When the gas-phase dissociative ionization e⁻ + WCl3(NH2) → WCl2(NH2)⁺ + Cl + 2 e⁻ is calculated with B2GP-PLYP-D3(BJ)//ωB97X-D3(BJ) (remark: not checked against measurements; a ground state's spin is unsure), the thermochemical onset at 0 K is 11.41 eV.
We ran ωB97M-V//ωB97X-D3(BJ) on gaseous InMeEt (name: ethyl(methyl)indium) and found that its r_rms of the extra electron's orbital in the relaxed anion is 2.3 Å.
When Ta-doped 2H-MoSe2 (P63/mmc, 12.5% of Mo sites substituted, 2.0×10²¹ cm⁻³) (non-SOC calculation, bulk layered phase, ordered array of charge-neutral dopants, undoped lattice constants from r2SCAN+rVV10) is calculated with r2SCAN on r2SCAN+rVV10 geometries (remark: not checked against measurements), the doping-induced energy shift of the bottom level of the split CB edge manifold is 0.075 eV, the spectral weight of the lowest level of the split conduction band edge is 77 %, the shift with doping of the next-to-lowest level of the split conduction band minimum (CBM) is 0.202 eV and the spectral weight (split conduction band edge, 2nd-lowest level) is 14 %.
When the gas-phase dissociative ionization e⁻ + PhEt → C8H9⁺ (SMILES C[CH]c1ccccc1) + H + 2 e⁻ (parent molecule: ethylbenzene) is calculated with PBE0-D3(BJ)//ωB97X-D3(BJ), the thermochemical onset at 0 K is 10.32 eV.
We ran r2SCAN+rVV10 on one Ga atom on free-standing monolayer h-BN with a six-atom hole (one ring) whose 6 rim atoms each carry one H (where it lands, in a periodic sheet of 72 atoms) and found that its highest occupied eigenvalue aligned to the electrostatic vacuum potential on the atom's side is -3.57 eV and its E_LUMO − E_vac (atom side) is -2.16 eV.
When V_Al–V_Ir complex in hexagonal Al3 Ir1 (space group P63/mmc, hexagonal) is calculated with GGA-PBEsol (remark: the same calculation in r2SCAN missed its lab check on diffusion in compounds; a lower path may exist; may not be converged with the cell's size; the crystal distorts easily, so it may depend on the cell), the migration barrier along c is 3.16 eV and the Em (∥ c) from the lowest metastable minimum on the path is 3.06 eV.
We ran DD-PBE0 on r2SCAN geometries on interstitial Ga in H-free amorphous SiOC at 9% C (mean over the most stable site of each cell) (remark: not checked against measurements; the glass is a bond-switching model) and found that its transition level ε(+1/0) measured from the VBM is 4.88 eV.
When hydrolytic Si–N scission by the acid H3O⁺(aq) in a Si(NH2)3-NHSiH3 cluster representing silicon nitride (associative attack at 1 molar etchant, with 3 more water molecules included explicitly) is calculated with LC-ωPBE-D3(BJ)/SMD//B3LYP-D4 (remark: this method missed its lab check; in ωB97M-V/SMD it lies below a neighboring minimum, so is no barrier from that side), the free energy ΔG at 25 °C of transition state 5 (transfer of hydrogen) relative to the free reactants is -65.8 kJ/mol.
When the band of the C-H stretch of CH bonded to two C and Hf (5 modes per cell) at the reacting site after the step N-H* + HfCp(NMe2)3 → N-Hf(C5H5)(NMe2)2* + HNMe2 on β-Si3N4(0001) with surface densities of 6.0 nm⁻² for NH2 and 6.0 nm⁻² for NH (computational cell 1.5 nm² in area) is calculated with GGA-PBEsol (remark: not checked against measurements; the product may have lower forms; rough, from few k-points), the absolute IR intensity A per cell (E ∥ surface, both directions summed) is 5.9 km/mol.
When an adlayer of TaCp on N-terminated ε-TaN(10-11) (slab area 1.12 × 10⁻¹⁴ cm² per cell) is calculated with rev-vdW-DF2, the Φ(θ = 0.9 nm⁻²) is 3.78 eV, the mean Bader charge per adsorbate at 0.9 per nm² is 0.73 e, the Φ(θ = 1.8 nm⁻²) is 3.58 eV, the mean Bader charge per adsorbate at 1.8 per nm² is 0.67 e, the Φ(θ = 2.7 nm⁻²) is 3.64 eV and the mean Bader charge per adsorbate at 2.7 per nm² is 0.66 e.
We ran r²SCAN on a Zn atom (bonded to 4 O; to 3 O without the defect; 3.12 Å from the defect) at interstitial H (charge -1; as a hydroxyl; nearest metals Ga at 2.4 Å, In at 2.5 Å, In at 2.7 Å, In at 2.9 Å and In at 3.1 Å) in amorphous InGaZnO4 (remark: such values missed their lab check; a learned potential made the glass; metals trap two of the electrons, and in HSE06 such forms are almost never as stable as charge +1; includes a lasting rearrangement of the glass) and found that its ⁶⁷Zn quadrupole coupling constant (C_Q) is 18.9 MHz and its EFG asymmetry parameter η is 0.80.
We ran RPBE//r2SCAN+rVV10 on a rearranged fluorine-terminated β-Ga2O3(010) slab (terminal and bridging F) after HF adsorption at 0.7 molecules nm⁻² (periodic surface cell, 1.37 nm² in area) (remark: a rebuilt layer, which a real surface needn't reach) and found that its E_vac(modified) − E_vac(unmodified), each relative to the potential deep in the slab is -0.06 eV.